Simulation summary

| formula | symmetry | theory | remark | heat of formation [eV atom⁻¹] |
|---|---|---|---|---|
| TiCoNiZn | F-43m | SevenNet-l3i5 (machine-learned potential) | - | -0.41 |
| VMo | Pm-3m | vdW-DF3-opt2 | - | -0.13 |
| In₂La₆Sb | P6̄2m, #189 | PBEsol | - | -0.51 |
| Hg₂CdSe₂Te | Cmc2₁, #36 | MACE-MPA-0 (machine-learned potential) | - | -0.32 |
| Al₂Ni₂PtCo | P4mm, #99 | r2SCAN | - | -0.44 |
| HfTe | P4/nmm, #129 | r2SCAN | doubtful: it includes the strain energy of another functional's geometry | -0.78 |
| La₃PAs₂ | Immm, #71 | BEEF-vdW | - | -1.58 |
| HgTlCl₃ | Pnma, #62 | PET-MAD-S 1.6 (machine-learned potential) | - | -0.99 |